At the r2SCAN on HSE06 geometries level, a Cu interstitial defect next to Hf-site Mg (Cu_i–Mg_Hf) in baddeleyite-type HfO2 (charge +2, spin 1/2, about C1 symmetry, nucleus: Hf with 7 O at 2.06 to 2.18 Å, 2.17 Å from the atom with the most spin) shows a Voronoi atomic spin population ρ of -0.012 electrons.